Within r2SCAN ΔSCF on r2SCAN+rVV10 geometries, a surface Mg atom (bonded to 5 O, and to Cl of the adsorbate; level with the adsorbate-free surface's top heavy atom; one of 2 alike) beside intact adsorbed AlCl3 on clean MgO(100) (at a coverage of 0.71/nm²) (remark: its lab check passed, but had no case like this) is found to have a core-level Mg 2p3/2 binding-energy shift (relative to the substrate's own line) of 0.78 eV, an initial-state part of the Mg 2p3/2 shift (relative to the substrate's own line) of 0.61 eV and a final-state (screening) part of the Mg 2p3/2 shift (relative to the substrate's own line) of 0.17 eV.